Calculated properties

The nitrogen–lithium complex (N_O–Li_i) in β-Ga2O3 (C2/m, monoclinic) (charge +1, spin 1/2, on the O site with 3 Ga at a mean 1.87 Å, about C1 symmetry, nucleus: Ga with 3 O at 1.84 to 1.87 Å and 1 N at 1.89 Å, 1.89 Å from the atom with the most spin) was studied in PBEsol on HSE06 geometries, where its quadrupole coupling eQVzz/h of ⁶⁹Ga equals 15.4 MHz and its net spin on the atom (in its Voronoi cell) equals 0.001 electrons.
Within ωB97M-V//r2SCAN+rVV10 with a CCSD(T) cluster correction, the reaction N-H* + Sb(NMe2)3 → N-Sb(NMe2)2* + HNMe2 (first ligand exchange) on β-Si3N4(0001) terminated with 6.0 NH2 and 6.0 NH groups per nm² (in-plane supercell area 1.50 nm²) (remark: r2SCAN+rVV10 missed its lab check on barriers) is found to have an activation barrier (from the adsorbed state) of 1.02 eV, a transition-state energy (relative to the separated reactants) of 0.30 eV and a reverse barrier (from the adsorbed products) of 0.42 eV.
hydrogen interstitial (H_i) in amorphous In-W oxide with In:W = 5:1 (165-atom supercell, sample 3) was studied in DFT (r2SCAN) (remark: a learned potential made the glass; the activation energy is too high, to judge by measurements on In-Ga-Zn oxides), where its long-range migration barrier from the deepest site (charge +1) equals 1.22 eV.
A Si atom (bonded to 3 Si at 2.28 to 2.33 Å; 2.7 Å from the defect's centre; 2.2 Å into the Si from the interface) at C on Si's site with added H (charge -1; 3.8 Å into the Si from the interface) in a stack of Si(001)–SiO2 interface was studied in HSE06 ΔSCF (remark: atoms' shifts narrowly missed their lab check; one small model of the interface; the frozen core made Si's shifts 12% too large in test molecules), where its core-level Si 2p binding-energy shift (relative to the mean line inside the Si without the defect) equals -1.65 eV.
A surface O atom (bonded to H and 2 Ti; 1.3 Å below the adsorbate-free surface's top heavy atom) beside intact adsorbed Si(nPr)(OMe)3 on hydroxylated anatase TiO2(001) at a terminal OH coverage of 4.7 nm⁻² (coverage 0.78 × 10¹⁴ cm⁻²) was studied in r2SCAN ΔSCF on r2SCAN+rVV10 geometries (remark: its lab check passed, but had no case like this; the real surface's full reconstruction is left out), where its core-level O 1s binding energy (from the vacuum level of the adsorbate-free surface, calibrated to one measured line) equals 537.06 eV, its core-level O 1s binding-energy shift (relative to the substrate's own line) equals 1.41 eV, its initial-state part of the O 1s shift (relative to the substrate's own line) equals 0.25 eV and its final-state (screening) part of the O 1s shift (relative to the substrate's own line) equals 1.16 eV.
An O atom (bonded to 2 In and 1 Zn; to 3 In and 1 Zn without the defect; 3.50 Å from the defect) at an O vacancy (charge +2; the missing O was bonded to 2 In and 2 Zn; nearest metals Zn at 2.2 Å, In at 2.3 Å, In at 2.5 Å, Zn at 2.5 Å and In at 3.4 Å) in amorphous mixed oxide of indium, gallium and zinc in the atomic proportions 10:1:1 was studied in DFT (r2SCAN) (remark: not checked against measurements; a learned potential made the glass; without the cell's charged background, about 0.2 eV higher per unit of positive charge; with the core hole its sign may differ), where its initial-state O 1s binding-energy shift (relative to its element's mean in the defect-free film) equals -0.27 eV and its initial-state O 1s binding-energy shift (relative to the same atom without the defect) equals -0.34 eV.
Within harmonic transition-state theory on r2SCAN+rVV10//rev-vdW-DF2, the reaction Ti(N(CH3)2)3(Cp)* + H* → Ti(N(CH3)2)3* + CpH* on N/Ti-terminated TiN(100) (remark: the same calculation in rev-vdW-DF2 missed its lab check on barriers; the path may rise further; a lower path, on which other bonds change too, may exist; only an estimate, as no saddle converged) is found to have a log10 of the forward rate constant in s⁻¹ (200 °C, per site at unit coverages) of -12.4, a log10 of the forward rate constant in s⁻¹ (300 °C, per site at unit coverages) of -7.3 and a log10 of the forward rate constant in s⁻¹ (400 °C, per site at unit coverages) of -3.7.
Ruthenium at an interstitial site (Ru_i) in zircon-type HfO4Si (minimum-energy geometry along the jump path) was studied in hybrid DFT (HSE06) (remark: not checked against measurements), where its relaxation volume (charge +1, Fermi level at the valence band top) equals 9.1 Å³ and its relaxation volume (charge +1, Fermi level at the conduction band bottom) equals 13.1 Å³.
the surface step TiCl4* + SiI3* → TiCl3* + SiClI3* at the Si-terminated (021) surface of C49-phase TiSi2 (axes a < c < b) was studied in harmonic transition-state theory on r2SCAN+rVV10//rev-vdW-DF2 (remark: the same calculation in rev-vdW-DF2 missed its lab check on barriers; the surface itself rearranges; an adsorbate has partly split; close to its periodic image, so may depend on the cell's size; DFT didn't follow the whole path), where its log10 of the forward rate constant in s⁻¹ (200 °C, per site at unit coverages) equals 8.6, its log10 of the forward rate constant in s⁻¹ (300 °C, per site at unit coverages) equals 9.2 and its log10 of the forward rate constant in s⁻¹ (400 °C, per site at unit coverages) equals 9.7.
the reaction Ir(CH2CHCHCH2)(Cp)* → Ir(CH2CHCCH2)(Cp)* + H* on Ir(211) precovered with 5.5 H per nm² (slab cell with a surface area of 1.82 nm²) was studied in rev-vdW-DF2 (remark: this method missed its lab check on clean surfaces' barriers), where its activation barrier from the adsorbed reactant equals 0.84 eV and its energy of the transition state relative to the gas-phase reactant equals -2.48 eV.
Sn on Ga's site with added H near the interface of amorphous HfO2 on amorphous InGaZnO4 (1.2 Å into the amorphous InGaZnO4 from interface 1) was studied in TASK (remark: one site in one model; one charge is only metastable; the glass itself may hold the carrier; includes a wider rearrangement of the stack; an unsure charge correction; the same calculation in HSE06 missed its lab check), where its transition level above valence band of amorphous InGaZnO4 (+2/0) equals 2.69 eV.
Within r2SCAN ΔSCF, the sulfur–silicon complex (S_O–Si_Hf) in m-HfO2 (charge 0, on the O site with 4 Hf at 2.14 to 2.25 Å, atom: Si with 4 O at 1.67 to 1.84 Å and 1 S at 2.20 Å, part of the defect) (remark: such values missed their lab check; the frozen core may make Si's shifts 10 to 20% too large) is found to have a core-level Si 2p binding-energy shift (relative to Si on Hf's site at charge 0) of -0.29 eV, an initial-state part of the Si 2p shift (relative to Si on Hf's site at charge 0) of 0.00 eV and a final-state (screening) part of the Si 2p shift (relative to Si on Hf's site at charge 0) of -0.29 eV.
Calcium at an interstitial site (Ca_i) in InP (minimum-energy geometry along the jump path) was studied in DFT (r2SCAN) (remark: a rival form or path lies close; this method missed its lab check), where its relaxation volume (charge +2, Fermi level at the valence band top) equals 30.1 Å³ and its relaxation volume (charge +2, Fermi level at the conduction band bottom) equals 57.5 Å³.
Within r2SCAN+rVV10, adsorbed Si2Cl6 on bare Pt(111) (coverage 0.94 per nm², reacted: split into SiCl3 (on Pt), SiCl2 (on Pt) and Cl (on Pt), 1 Si-Si and 1 Si-Cl bonds opened) (remark: this method missed its lab check; other products may be lower) is found to have a reactive adsorption energy from the gas (negative if exothermic) of -4.19 eV.
Mn_4 cluster on clean Si-Co-Si-trilayer-terminated CoSi2(111) (without surface reaction) was studied in RPBE (remark: the same calculation in r2SCAN+rVV10 missed its lab check; the flat form isn't level), where its energy of the heaped or upright form less the flat-lying form equals 3.63 eV.
Within DFT (PBEsol), layered hexagonal (held flat) AlN with P on 4.17% of the anion sites (stress-free, Al48P2N46 cell) (remark: not checked against measurements) is found to have a lattice constant a of 3.324 Å and a lattice constant c of 4.244 Å.
Within binary-encounter-Bethe (BEB) theory on G0W0 levels//ωB97X-D3(BJ), gaseous BaCl2 (name: barium dichloride) (remark: this method missed its lab check; too low, as an outer core shell is left out) is found to have a peak total electron-impact ionization cross section of 12.5 Å².
interstitial Au in amorphous Ti47N33O20 (relaxed from the largest voids, site-averaged) was studied in RPBE on r2SCAN geometries (remark: not checked against measurements; a learned potential made the glass), where its solution energy (against bulk Au) equals 1.78 eV.
Within DFT (r2SCAN), F on O's site next to a vacancy of O in wurtzite BeO (P63mc) (charge -1) (remark: such values missed their lab check) is found to have an initial-state O 1s binding-energy shift from the perfect crystal (mean over 2 atoms 2.3 Å from the defect's centre) of -0.72 eV, an initial-state O 1s binding-energy shift from the perfect crystal (mean over 2 atoms 2.4 Å from the defect's centre) of -0.86 eV, an initial-state O 1s binding-energy shift from the perfect crystal (one atom 3.3 Å from the defect's centre) of -1.68 eV, an initial-state O 1s binding-energy shift from the perfect crystal (mean over 2 atoms 3.4 Å from the defect's centre) of -0.25 eV, an initial-state O 1s binding-energy shift from the perfect crystal (one atom 3.7 Å from the defect's centre) of -0.91 eV and an initial-state O 1s binding-energy shift from the perfect crystal (mean over 2 atoms 3.8 Å from the defect's centre) of -0.43 eV.
Within RPBE//r2SCAN+rVV10, the reaction WF6 → WF5* + F* (dissociative adsorption) on bare a-InGaZnO4 (A_cell = 1.16 nm²) (remark: r2SCAN+rVV10 missed its lab check on barriers; a lower path may exist; one patch of a glass that a learned potential made; other bonds change too) is found to have an activation barrier (from the start of the path) of 0.03 eV, a transition-state energy (relative to the separated reactants) of -0.98 eV and a reverse barrier of 0.12 eV.
Within DFT (r2SCAN), an In atom (bonded to 5 O at 2.11 to 2.21 Å) in amorphous mixed oxide of indium, gallium and zinc in the atomic proportions 3:2:1 (quenched structure 6, no defects) (remark: such values missed their lab check, which had only other elements; a learned potential made the glass; the sign means little, as η is near 1) is found to have a quadrupole coupling C_Q of ¹¹⁵In of -145 MHz and a field-gradient asymmetry η of 0.95.
The reaction Si-C + CH3OH → Si-OCH3 + H-C of one molecule with one Si-C bond in SiOCN glass (H atomic fraction 11%, model stoichiometry Si40O40N18C10H14) (3 typical bonds, averaged) was studied in r2SCAN on r2SCAN+rVV10 geometries (remark: the same calculation in r2SCAN+rVV10 missed its lab check on reaction energies; the glass is a bond-switching model), where its reaction energy (from the free gas and the empty glass, negative if favourable) equals 1.16 eV.
Within r2SCAN with HSE06 band edges, interstitial K in rhombohedral YOF (R-3m) (in the growth that favours it most, with chemical potentials relative to the elements of 0 eV for K) (remark: a lower state may be missing; not converged with the cell's size; not checked against measurements) is found to have a formation energy with Fermi level at valence band top (charge +1) of -1.04 eV and a formation energy with Fermi level in mid gap of 2.28 eV.
Within HSE06 + a hydrogenic model with r2SCAN's band mass, magnesium at an interstitial site (Mg_i) in tellurobismuthite (Bi2Te3) (remark: a lower state may be missing; spin-orbit coupling matters here, and is left out; this method missed its lab check) is found to have a transition level above valence band (+2/+1) of 0.86 eV, a transition level below conduction band (+2/+1) of 0.00 eV, a transition level above valence band (+1/0) of 0.86 eV and a transition level below conduction band (+1/0) of 0.00 eV.
Within DFT (r2SCAN), BP (space group F-43m) doped with Se to 1.3×10²¹ cm⁻³ (3.12% substitution of P) (periodic dopants in charge state q = 0, undoped lattice parameters from r2SCAN, w/o SOC) (remark: the same calculation in HSE06 missed its lab check) is found to have a calculated change in the band gap (undoped host with as many electrons in jellium) of -0.010 eV, an optical effective mass (undoped host with as many electrons in jellium) of 0.413 m_e and a unscreened plasma energy (undoped host with as many electrons in jellium) of 2.11 eV.
Mo at the Cu/TaN coincidence phase boundary, (111) plane of Cu against the N-terminated (0001) plane of WC-type TaN (one solute per 0.66 nm² of interface, lattice-matched at 4:3 surface cells with a 30° twist, mismatch strain of -0.6% and -0.6% taken up by TaN) was studied in DFT (r2SCAN) (remark: this method missed its lab check; an idealized interface, with no sites tried inside the TaN; the two sides sheared, so it depends on the coverage; the fracture surfaces are metastable), where its Rice-Wang change in the work of separation per solute atom (negative if embrittling) (solute on the Cu fracture surface) equals 2.20 eV and its change in the work of separation per area (solute on the Cu fracture surface) equals 0.53 J/m².
the protolysis reaction MoI4(g) + (CH3)2NNH2(g) → Mo(CH3N(CH3)NH)I3(g) + HI(g) was studied in PBE0-D3(BJ)//ωB97X-D3(BJ) (remark: the same calculation in ωB97M-V missed its lab check on transition metals' reaction enthalpies), where its reaction enthalpy at 298 K equals -5.4 kJ/mol.
the reaction Ru(Me-amd)2(CO)2* → Ru(Me-amd)(CO)2* + Me-amd* on Al-terminated RuAl(100) precovered with 2.5 CH3 per nm² (1.61 nm² cell, Me-amd: N,N'-dimethylacetamidinate) was studied in harmonic transition-state theory on RPBE//rev-vdW-DF2 (remark: the barrier may be far too high, as the path may not begin at the reactant's lowest pose; DFT didn't follow the whole path; may be too fast, as any rise to the separated fragments isn't counted), where its log10 of the forward rate constant in s⁻¹ (200 °C) equals 8.2, its log10 of the forward rate constant in s⁻¹ (300 °C) equals 9.3 and its log10 of the forward rate constant in s⁻¹ (400 °C) equals 10.1.
Within hybrid DFT (HSE06), a chromium substitutional on tin (Cr_Sn) in cassiterite (O2Sn) (charge +1, spin 1/2, about D2h symmetry, nucleus: Sn with 6 O at 2.05 to 2.14 Å, 3.72 Å from the atom with the most spin, mean of 4 alike) (remark: the ground state is unsure; the isotropic part lacks core polarization) is found to have a principal ¹¹⁹Sn hyperfine value (smallest in size) of -56.2 MHz, a principal ¹¹⁹Sn hyperfine value (middle in size) of -56.4 MHz and a principal ¹¹⁹Sn hyperfine value (largest in size) of -65.5 MHz.
Within RPBE//rev-vdW-DF2, SiH3Cl* → SiH2Cl* + H* on Co/Si-terminated CoSi(100) with 2.6 acac per nm² (1.56 nm² cell, acac: acetylacetonate) (remark: the barrier may be too high, as the path starts above the reactants' lowest state) is found to have a reverse activation barrier from the separately adsorbed products of 1.02 eV and an energy of the transition state relative to the gas-phase reactant of 0.92 eV.
GaAs (F-43m) with Y replacing 3.12% of the Ga atoms (6.9×10²⁰ cm⁻³) (periodic dopants in charge state q = 0, undoped lattice parameters from r2SCAN, w/o SOC) was studied in LAK on r2SCAN geometries (remark: not checked against measurements), where its energy of the conduction valley at L relative to the band edge (undoped host) equals 0.269 eV and its change on doping in the energy of the conduction valley at L relative to the band edge equals 0.011 eV.
Within HSE06 on r2SCAN geometries, a Zn atom (bonded to 4 O at 1.94 to 2.04 Å) in amorphous Ga-Zn oxide (Ga:Zn = 1:5) (defect-free, quenched sample 4) (remark: such values missed their lab check; a learned potential made the glass) is found to have a quadrupole coupling C_Q of ⁶⁷Zn of 24.2 MHz.